Simulation summary

tetragonal Fe3MnPtNi (P4mm), (001) plane strained biaxially by -0.75% | PBEsol (remark: doubtful) | near-Fermi-level density of states (DOS, window half-width ≈ 0.2 eV): 0.867 states/eV per atom | spin polarisation near the Fermi level: -0.58 % | max. atomic spin moment ms: 2.608 Bohr magnetons | energy difference ΔE with respect to the unstrained lattice: 1.579 meV/atom | direction-averaged in-plane stress σip (positive for tension): -2.911 GPa
tetragonal W4N3 (I4/mmm) | MS2 | computed band gap: 0.00 eV
trigonal ReMoS2Se2 (P3m1) | LDA | atomic volume: 17.8 A^3/atom
cubic ordered Si0.5Sn0.5 (Pm-3m) | PET-OMat-S (machine-learned potential) | ΔE relative to I-4m2: 107.6 meV/atom
hexagonal WAs (P63mc) | PBEsol | near-Fermi-level density of states (DOS, window half-width ≈ 0.2 eV): 0.956 states/eV per atom
monoclinic CuSn2CdO4 (Pm) | MACE-MPA-0 (machine-learned potential) | lowest ω_opt(Γ) (< 0 if imaginary): 59.03 cm^-1
NiAs-type CrTe (P63/mmc) | PBEsol | near-Fermi-level density of states (DOS, window half-width ≈ 0.2 eV): 0.576 states/eV per atom | spin polarisation near the Fermi level: 40.63 % | max. atomic spin moment ms: 3.570 Bohr magnetons [measured: ordered moment = 2.45 μB (NiAs type, for Cr)]
monoclinic HfTaSiGe (Pm) | PBE (remark: doubtful: it includes the strain energy of another functional's geometry) | E_form: -0.42 eV/atom